First-principles data

r²SCAN run on Ca5LaAg4Ga2 (I4mm, tetragonal), dopants far apart finished: minimum La–La separation = 6.480 angstrom